Simulation summary

## initially bare β-Si3N4(10-10), then modified (added HF: 0.8 per nm²), recoil ejection of SiF from the surface, kick along the outward normal to the group SiF as a whole, which has 3 Si-N bonds to the surface and whose Si lies 1.58 Å below the highest atom, 1.32 nm² cell at 0 K
r2SCAN molecular dynamics results
remark: not checked against measurements
estimated outward kinetic energy of the ejected SiF after a recoil of 15.37 eV: 0.64 eV
estimated outward kinetic energy of the ejected SiF after a recoil of 17.73 eV: 3.42 eV